ZnGa2SeSTe2 in P1; GGA-PBEsol; electron effective mass: 0.14 electron masses
AlB2-type ScB2, under uniaxial strain of +3% in the [0001] direction; GGA-PBEsol; lowest optical phonon at the zone centre (negative if imaginary): 400.4 cm⁻¹